DFT results

a-Al₂O₃/a-InGaZnO₄ stack, Ga atom (bonded to 3 O at 1.80 to 1.82 Å and 1 S at 2.25 Å; bonded to the added S; 1.0 Å into the amorphous InGaZnO4 from the interface) at an O vacancy with added S (charge 0; 1.6 Å into the amorphous InGaZnO4 from the interface) in a stack; r²SCAN ΔSCF on HSE06 geometries (remark: atoms' shifts narrowly missed their lab check; one small model of the interface); change in the same atom's Ga 2p binding energy on introducing the defect 0.41 eV
a-GaZnO (Ga:Zn = 5:1), Ga atom (with a share of the trapped electrons; neighbours O at 1.89, 1.91 and 1.96 Å; nearest metal Ga at 2.50 Å; 1.57 Å from the defect) at an O vacancy (charge 0; the missing O was bonded to 3 Ga; nearest metals Ga at 1.6 Å, Ga at 1.6 Å, Ga at 2.9 Å, Zn at 3.7 Å and Ga at 3.7 Å); LAK ΔSCF on r²SCAN geometries (remark: not checked against measurements; a learned potential made the glass); Ga 2p chemical shift in binding energy, referenced to the average of all Ga sites in the defect-free film -0.96 eV
a-InGaO (In:Ga = 1:2), Ga atom (neighbours O at 1.86, 1.88, 1.89 and 2.05 Å; H at 1.70 Å; nearest metal Ga at 2.78 Å; 1.7 Å from the defect) at an O vacancy holding one H (charge +1; as H on metal; the missing O was bonded to 1 In and 3 Ga; nearest metals Ga at 1.9 Å, Ga at 1.9 Å, Ga at 2.2 Å, In at 2.3 Å and Ga at 3.4 Å); LAK ΔSCF on r²SCAN geometries (remark: not checked against measurements; a learned potential made the glass; without the cell's charged background, about 0.2 eV higher per unit of positive charge); Ga 2p chemical shift in binding energy, referenced to the average of all Ga sites in the defect-free film 0.03 eV
amorphous Ga-Zn oxide (Ga:Zn = 1:5), Ga atom (neighbours O at 1.81, 1.82 and 1.85 Å; H at 1.64 Å; nearest metal Zn at 2.90 Å; 1.64 Å from the defect) at an O vacancy holding two H (charge 0; as two H on metals; the missing O was bonded to 1 Ga and 3 Zn; nearest metals Ga at 1.6 Å, Zn at 2.1 Å, Zn at 2.2 Å, Zn at 3.0 Å and Zn at 3.5 Å); r²SCAN ΔSCF (remark: not checked against measurements; a learned potential made the glass; includes a lasting rearrangement of the glass); Ga 2p chemical shift in binding energy, referenced to the average of all Ga sites in the defect-free film -0.05 eV
amorphous In-Ga oxide (In:Ga = 1:5), Ga atom (neighbours O at 1.84, 1.84 and 1.84 Å; H at 1.62 Å; nearest metal In at 2.98 Å; 1.59 Å from the defect) at an O vacancy holding one H (charge +1; as H on metal; the missing O was bonded to 1 In and 2 Ga; nearest metals Ga at 1.6 Å, In at 2.3 Å, Ga at 2.7 Å, Ga at 2.9 Å and Ga at 3.2 Å); HSE06 ΔSCF on r²SCAN geometries (remark: not checked against measurements; a learned potential made the glass; includes a lasting rearrangement of the glass; without the cell's charged background, about 0.2 eV higher per unit of positive charge); Ga 2p chemical shift in binding energy, referenced to the average of all Ga sites in the defect-free film 0.34 eV
Ga₂O₃ with an amorphous structure, Ga atom (with a share of the trapped electrons; neighbours O at 1.88, 2.01, 2.04 and 2.34 Å; nearest metal Ga at 2.64 Å; 1.67 Å from the defect) at an O vacancy (charge 0; the missing O was bonded to 3 Ga; nearest metals Ga at 1.7 Å, Ga at 1.7 Å, Ga at 2.1 Å, Ga at 3.1 Å and Ga at 3.2 Å); LAK ΔSCF on r²SCAN geometries (remark: not checked against measurements; a learned potential made the glass); Ga 2p chemical shift in binding energy, referenced to the average of all Ga sites in the defect-free film -0.77 eV
a-InGaO (In:Ga = 2:1), Ga atom (with a share of the trapped electrons; neighbours O at 1.85, 1.88 and 1.90 Å; nearest metal In at 2.62 Å; 2.1 Å from the defect) at an O vacancy holding one H (charge -1; as H on metal; the missing O was bonded to 1 In and 2 Ga; nearest metals In at 1.5 Å, Ga at 2.1 Å, Ga at 2.1 Å, In at 3.2 Å and Ga at 3.4 Å); HSE06 ΔSCF on r²SCAN geometries (remark: not checked against measurements; a learned potential made the glass; the structure isn't a minimum in HSE06; it may ionize in a larger cell; metals trap two of the electrons, and in HSE06 such forms are almost never as stable as charge +1; without the cell's charged background, about 0.2 eV higher per unit of positive charge); Ga 2p chemical shift in binding energy, referenced to the average of all Ga sites in the defect-free film -0.68 eV
amorphous phase of In-Ga-Zn-O with 1:3:2 cation stoichiometry, Ga atom (with a share of the trapped electrons; neighbours O at 1.91, 1.91 and 1.98 Å; nearest metal In at 2.68 Å; 2.96 Å from the defect) at interstitial H (charge -1; as a hydroxyl; nearest metals Ga at 2.4 Å, Zn at 2.4 Å, In at 2.7 Å, Ga at 3.0 Å and Ga at 3.0 Å); LAK ΔSCF on r²SCAN geometries (remark: not checked against measurements; a learned potential made the glass; metals trap two of the electrons, and in HSE06 such forms are almost never as stable as charge +1; without the cell's charged background, about 0.2 eV higher per unit of positive charge); Ga 2p chemical shift in binding energy, referenced to the average of all Ga sites in the defect-free film -0.73 eV